Computed values

Within r²SCAN, monoclinic MgSc3GeN5 (Pm, no. 6) is found to have a formation energy of -1.43 eV atom⁻¹.

LaSc(BH4)6 (R32) was studied in r²SCANh, where its formation energy equals -0.31 eV atom⁻¹.

Within r²SCAN+rVV10, orthorhombic carbon monoxide (Pnma, no. 62) is found to have a formation energy of -0.35 eV atom⁻¹.

Within r²SCAN, trigonal CoAg6Sn (P3, no. 143) is found to have a formation energy of 0.06 eV atom⁻¹.

Within r²SCAN+rVV10, hexagonal MoP2S2 (P6_3/mmc, no. 194) is found to have a formation energy of -0.57 eV atom⁻¹.

Within r²SCAN, BaCo2SnN2 (P-1) is found to have a formation energy of -0.27 eV atom⁻¹.

NiZrSnO6 (Pca21) was studied in r²SCAN+U+rVV10, where its formation energy equals -2.07 eV atom⁻¹.

Within r²SCAN+rVV10, trigonal Sn2GeO6 (P321, no. 150) is found to have a formation energy of -1.93 eV atom⁻¹.

LiAgMgSiS4 (Pc) was studied in r²SCANh, where its formation energy equals -1.10 eV atom⁻¹.

Within r²SCAN+U, Al2VO4 (I-42d) is found to have a formation energy of -3.01 eV atom⁻¹.

Within r²SCAN, monoclinic V7CrGa4N4 (C2/m, no. 12) is found to have a formation energy of -0.81 eV atom⁻¹.

Within r²SCAN, triclinic Ag3RhHfO5 (P-1, no. 2) is found to have a formation energy of -1.43 eV atom⁻¹.